Computed values

a mean-field microkinetic model on optB88-vdW//rev-vdW-DF2 (worse than guessing on published processes) gives W growth on W(110) by thermal ALD, half-cycle A: WBr₅, half-cycle B: CH₃CH(CH₃)OH (doses: 10 Pa for 2 s then 100 Pa for 10 s, with 5 s purges) (remark: this model missed its lab check; no growth of W; that may be false, as this functional puts deposition too far uphill) a net W growth per cycle (100 °C) of 0.00 atoms/nm², a net W growth per cycle (300 °C) of 0.00 atoms/nm² and a net W growth per cycle (400 °C) of -0.10 atoms/nm².